Task: estimate the rev-vdW-DF2 result for an ordered monolayer of the aminosilane C16H34F3NSi (O-H* + R-SiMe2(NMe2) → O-SiMe2R* + HNMe2, R = 12,12,12-trifluorododecyl) on hydroxylated α-quartz SiO<sub>2</sub>(0001) (9.7 geminal silanols/nm²) (3.25 molecules per nm², 2 per cell) (remark: this kind of calculation missed its lab check; such tilts were far too large).
Answer: mean θ<sub>tilt</sub> (tail axis to surface normal) 51 °

Q: What does r²SCAN give for O<sub>i</sub> in MgO (charge -2) (remark: such values missed their lab check, which had only other elements; the frozen core may make Mg's shifts 10 to 20% too large)?
A: The initial-state Mg 2p core-level binding-energy shift relative to the perfect crystal, averaged over 4 atoms 1.8 Å from the defect center is -1.56 eV.

Task: estimate the ωB97M-V//ωB97X-D3(BJ) result for gaseous SbF2Br (name: bromodifluoroantimony) (remark: not checked against measurements).
Answer: first vertical ionization energy 11.01 eV, IE_ad 10.57 eV, vertical EA 0.28 eV, adiabatic electron affinity 1.57 eV and vertical electron detachment energy of the anion 3.40 eV

Task: estimate the r²SCAN result for an In atom (with a share of the trapped electrons; neighbours O at 2.04, 2.13 and 2.22 Å; nearest metal In at 2.78 Å; 2.87 Å from the defect) at interstitial H (charge -1; as a hydroxyl; nearest metals Zn at 2.3 Å, Zn at 2.6 Å, In at 2.9 Å, In at 3.0 Å and In at 3.3 Å) in low-density amorphous InGaZnO<sub>4</sub> (5.24 g/cm³) (remark: a learned potential made the glass; metals trap two of the electrons, and in HSE06 such forms are almost never as stable as charge +1).
Answer: change in s-orbital occupation in the atomic sphere relative to the same atom in the defect-free structure 0.14

Q: What does r2SCAN on HSE06 geometries give for interstitial N in bixbyite In2O3 (Ia-3) (charge 0, spin 1/2, about C1 symmetry)?
A: The net unpaired spin on all indium atoms combined is 0.03 electrons, the net unpaired spin on all nitrogen atoms combined is 0.54 electrons and the net unpaired spin on all oxygen atoms combined is 0.43 electrons.

Task: estimate the B3LYP-D4/C-PCM result for the transition state in the aqueous cleavage of the Ge-Ge bond of Ge(GeH3)(OH)2-GeH3 (a cluster model of germanium) by acid hydrolysis with H3O⁺ (3 further explicit waters, etchant at 1 mol/L, direct path with no adduct; at this point: Ge-O forms, Ge-Ge breaks and H transfer).
Answer: Ge–Ge_LG distance (LG: leaving group) 3.340 Å, magnitude of the unstable-mode frequency 106 1/cm, Ge-O distance (forming bond) 1.943 Å and entering group–reaction centre–leaving group angle 71 °

Task: estimate the GGA-PBEsol result for Re<sub>Al</sub> in Al<sub>3</sub>Sc (Pm-3m) (remark: not checked against measurements).
Answer: E<sub>f</sub> − E<sub>f</sub>,min for Re sites, Al-rich limit bounded by zero native defect formation energy 0.63 eV, E<sub>f</sub> − E<sub>f</sub>,min for Re sites, Sc-rich limit bounded by zero native defect formation energy 0.00 eV and E<sub>f</sub> − E<sub>f</sub>,min for Re sites at mid-range chemical potentials 0.00 eV

Task: estimate the CCSD(T)//ωB97X-D3(BJ) (ωB97X-V for some structures) result for the gas-phase oxidative addition MoCp(CO)(NO) + H2O → MoHCp(OH)(CO)(NO) (remark: the same calculation in ωB97M-V missed its lab check on activation energies; its basis overbinds saddles with such heavy atoms, so the barrier is probably too low).
Answer: H(TS) − H(separated reactants) at 298 K on the singlet (S = 0) surface 1.6 kJ mol⁻¹

Task: estimate the PBE0-D3(BJ) result for gaseous Al(OH)2.
Answer: total dipole moment 2.29 D, highest occupied molecular orbital (HOMO) energy -5.98 eV, calculated E<sub>gap</sub> (HOMO-LUMO) 3.40 eV, E<sub>ZPE</sub> 69.7 kJ mol⁻¹, S°_298 281 J/(mol K) and strongest infrared absorption peak, harmonic wavenumber 643 1/cm

Task: estimate the r2SCAN+rVV10//rev-vdW-DF2 result for SiCl<sub>3</sub>I/IrSi(011), Si-terminated, axes b < a < c (remark: the same calculation in rev-vdW-DF2 missed its lab check).
Answer: chemisorption or physisorption energy (negative if bound) -0.69 eV and formation energy (gas-phase reference states: HCl, SiH<sub>4</sub>, HI, H<sub>2</sub>) -3.83 eV

Q: What does transition-state theory on r2SCAN+rVV10 give for the reaction O-H* + O-HfBr3* → (O)2HfBr2* + HBr (later ligand exchange; following O-H* + HfBr4 → O-HfBr3* + HBr; the grafted Hf is bonded to two O and one OH of the surface) on hydroxylated HfO<sub>2</sub> (monoclinic) (-111), 2.3 terminal + 2.3 bridging OH/nm^2 (1.31 nm² cell) (remark: this method missed its lab check on barriers; a lower path may exist; other bonds change too; the products lie above the transition state; the saddle may be that of another motion)?
A: The log10 k (k in s⁻¹) at 100 °C is -12.6, the log10 k (k in s⁻¹) at 200 °C is -7.1, the log10 k (k in s⁻¹) at 300 °C is -3.5 and the log10 k (k in s⁻¹) at 400 °C is -1.0.

Task: estimate the HSE06 on r2SCAN geometries result for an O atom (bonded to 2 In, 1 Ga and 1 Zn; 2.85 Å from the defect) at interstitial H (charge -1; as H on metal; nearest metals Zn at 1.7 Å, In at 2.0 Å, In at 2.6 Å, Zn at 3.0 Å and Ga at 3.1 Å) in a-In–Ga–Zn–O with cation ratio In:Ga:Zn = 5:1:6 (remark: such values missed their lab check; a learned potential made the glass; usually not the lowest form at this charge).
Answer: ¹⁷O C_Q -2.88 MHz

Task: estimate the HSE result for interstitial C next to interstitial N in 4H-SiC (P63mc) (4H polytype, charge 0, spin 1/2, about C1 symmetry) (remark: this charge is never the stable one).
Answer: net unpaired spin on all carbon atoms combined 0.77 electrons, net unpaired spin on all nitrogen atoms combined 0.01 electrons and net unpaired spin on all silicon atoms combined 0.22 electrons

Task: estimate the transition-state theory on optB88-vdW//r2SCAN+rVV10 result for the reaction Ru(dmpd)2 → C14H21Ru* + H* (by C-H scission; Ru(dmpd)2 = bis(2,4-dimethylpentadienyl)ruthenium) at a full inhibitor layer of acetylacetone (enol) (bound by Hacac → C5H7O2* + ½ H2; 2.5 per nm²), less one molecule per cell, on Ru(0001) (clean surface) (1.57 nm² cell, gas at 10 Pa) (remark: not checked against measurements; assumes that the H is carried off; with estimated vibrations).
Answer: lg(r<sub>net</sub> / s⁻¹) per site, competing pathways excluded, T = 150 °C 2.3, lg(r<sub>net</sub> / s⁻¹) per site, competing pathways excluded, T = 250 °C 1.4 and lg(r<sub>net</sub> / s⁻¹) per site, competing pathways excluded, T = 350 °C 0.7

Q: What does HSE06-D3(BJ)//r2SCAN+rVV10 give for the reaction Zr* + 4 F* + 4 HCl(g) → Zr vacancy + ZrCl4(g) + 4 HF(g) at a top Zr atom (originally bonded to 6 F) on amorphous form of ZrF<sub>4</sub> (1.39 nm² cell) (remark: r2SCAN+rVV10 missed its lab check on which materials etch; one site of one small amorphous model)?
A: The energy of the overall reaction per atom removed is 3.29 eV.

Task: estimate the rev-vdW-DF2 result for ScZn<sub>12</sub> (I4/mmm) (remark: not checked against measurements).
Answer: E<sub>f</sub> -0.13 eV per atom